Formula, Method, Shortest bond from adsorbate Al to surface Ir [Å], Shortest bond from adsorbate Al to surface Al [Å], Shortest bond from adsorbate C to surface Ir [Å], Shortest bond from adsorbate C to surface Al [Å], Longest Al-C bond length within the adsorbate [Å], Longest C-C bond length within the adsorbate [Å]
Al(CH3CH(CH2)CH3)Cp adsorbed on Al/Ir-terminated IrAl(110), rev-vdW-DF2, 2.54, 2.57, 2.22, 2.26, 2.23, 1.54